Calculations on the removal of one surface atom as AlH(g) on initially unpassivated aluminum (100) surface with hydrogen adsorbed to an areal density of 25.1 atoms/nm² (1.27 nm^2 surface supercell) with RPBE//r²SCAN+rVV10 (remark: not checked against measurements; a rebuilt layer, which a real surface needn't reach; an upper bound) yield a ΔE<sub>removal</sub> at the most favorable site found, with any ligands drawn from the surface of 2.69 eV.

Calculations on a Zn atom (with a share of the trapped electrons; neighbours O at 1.94, 1.97 and 1.99 Å; nearest metal Ga at 2.49 Å; 2.74 Å from the defect) at interstitial H (charge -1; as a hydroxyl; nearest metals Ga at 2.5 Å, Ga at 2.5 Å, Zn at 2.6 Å, Zn at 2.7 Å and Ga at 3.1 Å) in amorphous Ga-Zn oxide (Ga:Zn = 2:1) with r²SCAN (remark: not checked against measurements; a learned potential made the glass; metals trap two of the electrons, and in HSE06 such forms are almost never as stable as charge +1; includes a lasting rearrangement of the glass; without the cell's charged background, about 0.2 eV higher per unit of positive charge; with the core hole its sign may differ) yield an initial-state Zn 1s core-level binding energy shift relative to the Zn average in the defect-free film of 0.96 eV and an initial-state chemical shift of the Zn 1s XPS binding energy from the same atom's defect-free value of 1.45 eV.

Calculations on an isolated system of one neutral nitrogen atom and one neutral rhenium atom (interaction energy as a fraction of the bare internuclear repulsion, lowest state identified) with scalar-relativistic r²SCAN (remark: not checked against measurements) yield a screening function at an interatomic distance of 0.5 Å of 0.0517, a screening function at an interatomic distance of 0.6 Å of 0.0341 and a screening function at an interatomic distance of 0.7 Å of 0.0222.

With r²SCAN-D4//PBE0-D3(BJ), we obtain for the gas-phase reaction BCl3 + H2O → BCl2(OH) + HCl (remark: not checked against measurements; the barrier from the reactants' complex may be much higher) an enthalpy of activation at 298 K (one step, relative to separated reactants) of 24.7 kJ/mol.

Calculations on Li replacing Ga in zinc-blende GaP (global-minimum configuration found for each charge state) with r²SCAN (remark: not checked against measurements) yield a P<sub>min</sub> (q = -1, E<sub>F</sub> at VBM), lowest principal value of the elastic dipole tensor P<sub>ij</sub> (P > 0 for expansion) of -3.9 eV, an intermediate principal component of the defect elastic dipole in charge state -1, Fermi energy at the valence-band maximum, positive for a defect that expands the host of 2.4 eV and a largest principal value of the elastic dipole tensor in charge state -1 with the Fermi level at the VBM (positive for lattice expansion) of 2.4 eV.

With LAK on r²SCAN geometries, we obtain for crystalline InGaZnO<sub>4</sub> (R3m) at a substitutional F doping level of 3.1×10²¹/cm³ (O-site fraction 6.25%) (crystal with Ga and Zn in separate layers, periodic array of neutral dopants, site beside 1 Ga and 3 Zn, at the undoped r2SCAN lattice, site symmetry 3m, no spin-orbit coupling) (remark: not checked against measurements) a computed undoped band-gap energy E<sub>g0</sub> of 1.981 eV.

With scalar-relativistic r²SCAN, we obtain for an isolated system of one neutral xenon atom and one neutral tungsten atom (lowest-energy state found, μ > 0 for W(δ+) polarity) an electric dipole moment μ(r = 1.5 Å) of -0.07 D, an electric dipole moment μ(r = 1.6 Å) of -0.06 D, an electric dipole moment μ(r = 1.8 Å) of -0.38 D, an electric dipole moment μ(r = 2 Å) of -1.04 D, an electric dipole moment μ(r = 2.2 Å) of -3.50 D and an electric dipole moment μ(r = 2.4 Å) of -3.13 D.

With PBE0-D3(BJ)//ωB97X-D3(BJ), we obtain for the gas-phase EI fragmentation pathway WF<sub>5</sub>(NH<sub>2</sub>) + e⁻ → WF<sub>4</sub>(NH<sub>2</sub>) + F⁺ + 2e⁻ (remark: not checked against measurements) a minimum energy thermochemically required for the reaction at 0 K of 21.73 eV.

With r²SCAN+rVV10, we obtain for SiH<sub>4</sub> adsorbed on the clean TiN(100) surface (molecularly adsorbed at 0.86 per nm²) a shortest bond from adsorbate H to surface Ti of 1.95 Å, a shortest bond from adsorbate Si to surface N of 1.75 Å and a largest Si-H bond length change, adsorbed minus free molecule of 0.178 Å.

Calculations on F on O's site in a stack of orthorhombic Hf0.5Zr0.5O2 between W(001) electrodes with 6.0 more O per nm² (o-Hf<sub>0.5</sub>Zr<sub>0.5</sub>O<sub>2</sub>, interface 2, distance to outer electrode plane 8.9 Å, first shell 2 Hf + 1 Zr, 7.5×10¹³/cm²) with r²SCAN (remark: one site in one model) yield a defect charge state q at the Fermi level of the electrode of 1 e, a number of electrons transferred from the defect to the electrode (Bader) of 0.38, an atoms-in-molecules (AIM) net charge on the fluorine atom of -0.82 e and a shortest bond length of the F atom, to Hf of 2.16 Å.

With r²SCAN+rVV10, we obtain for the reaction HfCl4 → HfCl3* + Cl* at a full inhibitor layer of aniline (bound by aniline + OH* → C6H6N* + H2O; 4.3 per nm²) on amorphous InGaZnO<sub>4</sub> film surface with an areal OH density of 6.9/nm² (simulation cell cross-section 1.16 nm²) (remark: not checked against measurements; an unconfirmed saddle; one patch of a glass that a learned potential made; the slab has a lower form) a transition-state energy relative to the separated reactants of 1.00 eV, an activation barrier from the adsorbed state of 1.57 eV and a transition-state energy difference between the inhibited and uninhibited surfaces (inhibited − uninhibited, each at its best site) of 2.85 eV.

With unimolecular rate theory on ωB97M(2)//PBE0-D3(BJ), we obtain for gaseous Cu(acac)2 (10 Pa in 100 Pa of N2, acac: acetylacetonate) (remark: the same calculation in ωB97M-V missed its lab check on main-group rates) a log10 of an upper bound on the total one-step unimolecular decomposition rate in s⁻¹ at 100 °C of -16.2, a log10 of an upper bound on the total one-step unimolecular decomposition rate in s⁻¹ at 200 °C of -9.2, a log10 of an upper bound on the total one-step unimolecular decomposition rate in s⁻¹ at 300 °C of -4.1, a log10 of an upper bound on the total one-step unimolecular decomposition rate in s⁻¹ at 400 °C of -0.4 and a conservative (lower-bound) decomposition temperature, total one-step unimolecular rate of 0.01 s⁻¹ of 355 °C.

With ωB97X-D3(BJ), we obtain for gaseous Si2Cl6⁻ (doublet, anion of: hexachlorodisilane (HCDS)) a largest Cl-Si-Si angle (at the central atom) of 143 degrees.

With rev-vdW-DF2 on r²SCAN+rVV10 geometries, we obtain for one CH4 molecule on free-standing monolayer h-BN with a triangular nine-atom hole (six B and three N) whose 9 rim atoms each carry one H (remark: r2SCAN+rVV10 missed its lab check on the few such cases measured; partly strain, at r2SCAN+rVV10's lattice constant) an energy at the top of the permeation barrier, measured from the gas-phase level of 0.074 eV and a diffusion barrier through the sheet, starting from the physisorption site of 0.242 eV.

Calculations on HF<sub>2</sub>⁻ attack on a Si(OSiH<sub>3</sub>)<sub>2</sub>(OCH<sub>3</sub>)-OSiH<sub>3</sub> cluster representing SiO<sub>2</sub> with Si–O bond rupture in aqueous medium (microsolvated by 3 extra waters, 1 mol/L etchant, associative route) with ωB97M-V/C-PCM//B3LYP-D4 (remark: this method missed its lab check) yield a reactant-complex free energy at 25 °C, referenced to the free reactants of 31.8 kJ/mol, an activation free energy from the separated reactants to the first transition state (Si–F bond formation) at 25 °C of 56.5 kJ/mol, a free energy ΔG of the reaction intermediate referenced to infinitely separated reactants (adduct, 25 °C) of 33.3 kJ/mol, a Gibbs free energy of TS2 (Si–O bond cleavage with H transfer) relative to the separated reactants at 25 °C of 63.3 kJ/mol and a relative free energy of the product complex (PC) at 25 °C, with the sum of the isolated reactants set to zero of 16.7 kJ/mol.

With RPBE, we obtain for interstitial nitrogen at the (101) twin boundary in NiSi (MnP structure type) (1.01 nm² per solute atom) (remark: not checked against measurements) a minimum segregation energy over all sites, referenced to an interstitial site in bulk NiSi (negative = attractive) of -1.07 eV.

With DD-PBE0 on HSE06 geometries, we obtain for an O interstitial in bixbyite In<sub>2</sub>O<sub>3</sub> (charge +1, spin 1/2, about C1 symmetry, nucleus: O with 1 O at 1.32 Å and 2 In at 2.18 to 2.32 Å, part of the defect and with the most spin) an isotropic ¹⁷O HFCC of -45.4 MHz, an anisotropic part b of the ¹⁷O hyperfine interaction (A∥ = a<sub>iso</sub> + 2b) of -96.1 MHz, an electric quadrupole interaction constant eQV_zz/h of O-17 of 14.5 MHz and an atomic spin population (Voronoi partitioning) of 0.544 electrons.

Calculations on an O vacancy in the near-interface region of SiO<sub>2</sub> on polar-face 4H-SiC (1.7 Å deep in a-SiO<sub>2</sub> on C-face 4H-SiC (000-1), interface 2, 2 Si neighbours) with HSE (remark: one site in one model; this method missed its lab check) yield an A<sub>iso</sub>(29Si) of the atom with the highest spin population, q = +1 of -1074.4 MHz.

Calculations on a C atom (bonded to H, 2 C and Co; one of 5 alike) of intact adsorbed CoCp(CO)2 on pristine copper (111) substrate (at a coverage of 1.14/nm²) with r²SCAN+rVV10 yield an interatomic distance between bonded C and H atoms of 1.08 Å, a smallest bonded C–C distance of 1.42 Å, a largest bonded C–C distance of 1.43 Å, an interatomic distance between bonded C and Co atoms of 2.18 Å and a vertical distance above the highest heavy atom of the adsorbate-free surface of 3.0 Å.

Calculations on Mg replacing Ge in zinc-blende Ge<sub>0.5</sub>Si<sub>0.5</sub> (ordered host lattice, charge-neutral defect, N↑ − N↓ = 2) with PBEsol (partly with r²SCAN force constants) + T-matrix and Boltzmann transport (remark: the same calculation in r2SCAN missed its lab check; leaves out scattering by the defect's spin or reorientation; the change in the bonds probably reaches beyond the atoms calculated; rough, as its electronic state depends on the k-points; the real, disordered material conducts heat much less well) yield a phonon thermal conductivity at 300 K and a defect density of 1 × 10¹⁷ cm⁻³ of 108 W/m·K, a κ<sub>lat</sub>(300 K) at a defect concentration of 1×10¹⁸ cm⁻³ of 104 W/m·K, a k<sub>L</sub> (300 K, defect conc. 1e19 cm⁻³) of 80.5 W/m·K, a κ<sub>L</sub> at 300 K with 1 × 10²⁰ defects/cm³ of 38.9 W/m·K and a phonon thermal conductivity at 300 K and a defect density of 1 × 10²¹ cm⁻³ of 13.3 W/m·K.

With r²SCAN + defect scattering theory, we obtain for N substituting for V in an off-center position in VSi<sub>2</sub> (No. 180) (remark: not checked against measurements; only the initial slope, as a whole at.% may add far less; another form has nearly the same energy) a direction-averaged residual resistivity per atomic percent in the dilute limit of 72.8 μΩ cm per at.%, a dilute-limit defect resistivity per at.% for current along a of 91.6 μΩ cm per at.% and a specific residual resistivity along the c axis (dilute limit) of 35.2 μΩ cm per at.%.

With optB88-vdW//r²SCAN+rVV10, we obtain for the reaction RuO3(OH)* + H2 → (RuO3(OH)·H2)* (with its H-H bond parted) on AlN(0001), with NH2 on three in four of the top Al atoms and NH3 on the rest, carrying the product of N-H* + RuO4 → N-RuO3(OH)* (simulation cell cross-section 1.00 nm²) (remark: not checked against measurements; a structure isn't fully relaxed; the polar slab has an unscreened field; the reference surface relaxed to a lower form; the surface rearranged as it relaxed) an adsorbed-product state energy with respect to the isolated reactants (with annealing of the surface) of -2.01 eV.

With HSE06 on r²SCAN+rVV10 geometries, we obtain for the 180° wall between polar domains on the (11-20) plane of wurtzite Al<sub>0.917</sub>La<sub>0.083</sub>N (armchair-type inversion domain boundary, one disorder realization with 240 sites) (remark: not checked against measurements) an areal energy density of the domain wall of 220 mJ/m² and a mean energy barrier for one-step propagation of a planar domain wall of 272 mJ/m².

With r²SCAN + T-matrix and Boltzmann transport, we obtain for interstitial H in 3C-SiC (F-43m) (charge -1, no free-carrier scattering, 1e20 defects/cm³) (remark: this method missed its lab check on dopants that give free carriers; the defect's scattering is probably a little low) a mean phonon relaxation rate due to defect scattering at 2 THz of 0.064 ns⁻¹, a mean phonon relaxation rate due to defect scattering at 3 THz of 0.36 ns⁻¹, a mean phonon relaxation rate due to defect scattering at 4 THz of 1.4 ns⁻¹, a mean phonon relaxation rate due to defect scattering at 6 THz of 25 ns⁻¹, a mean phonon relaxation rate due to defect scattering at 8 THz of 130 ns⁻¹ and a mean phonon relaxation rate due to defect scattering at 12 THz of 45 ns⁻¹.